Simulation summary

According to hybrid DFT (HSE06), AgIn4AlSe8 (P-42m, #111) has a mean atomic volume of 28.8 Å3/atom.